Calculated properties

the aqueous oxidation of the Ge-Ge bond of GeH-Ge at a corner of a ten-atom cage cut from germanium and capped with H, as on a (111) face (a cluster model of germanium) by H2O2 (single-step oxidation in 1 M etchant, 3 extra water molecules treated explicitly) was studied in ωB97M-V/SMD//B3LYP-D4 (remark: this method missed its lab check; probably too high, as this functional overestimates saddles with a long O-O bond), where its Gibbs free energy of activation from the separated reactants, 2 × Ge–O formed, Ge–Ge and O–O broken, 4 H transferred, T = 25 °C equals 175.7 kJ mol⁻¹.

Within ωB97M-V/SMD//B3LYP-D4, acid hydrolysis of the Sn–O bond in the SnO cluster model Sn(OH)-OSnOH by aqueous H3O⁺ (explicit solvation by 3 extra waters, 1 molar etchant, hydrolytic mechanism) (remark: this method missed its lab check; no saddle was found, so a constrained structure stands in for it; includes the metal's uptake of water; the metal may hold too few waters; forms with a further bridge, which can be much lower, were left out) is found to have a Gibbs energy of the transition state relative to the separated reactants (Sn-O forms and Sn-O breaks, 25 °C) of -71.4 kJ/mol.

Within ωB97M-V/SMD//B3LYP-D4, the aqueous cleavage of the Ti-O bond of Ti(OH)3-OTi(OH)3 (a cluster model of TiO2) by water (helped by NH3) (3 further explicit waters, etchant at 1 mol/L, hydrolysis) (remark: this method missed its lab check; includes the metal's uptake of water; the metal may hold too few waters; forms with a further bridge, which can be much lower, were left out) is found to have a ΔG‡ (Ti–O cleavage, 25 °C, vs. separated reactants) of 23.2 kJ mol⁻¹.

the aqueous oxidation of the Si-H bond of Si(SiH3)(SnH3)(OH)-H (a cluster model of SiGeSn) by H2O2 (3 further explicit waters, etchant at 1 mol/L, one-step oxidation) was studied in ωB97M-V/C-PCM//B3LYP-D4 (remark: this method missed its lab check), where its relative free energy of the TS (Si-H and O-O cleavage with Si-O and H-O formation, separated reactants = 0, 25 °C) equals 141.1 kJ mol⁻¹.